Calculated properties

| formula | space group | case | functional | density of states within about 0.4 eV of the Fermi energy [states/eV per atom] |
|---|---|---|---|---|
| AuCNb<sub>2</sub> | R-3m, No. 166 | neutral niobium-site vacancy (VNb), calculated in a cell of 28 atoms | DFT (PBEsol) | 0.523 |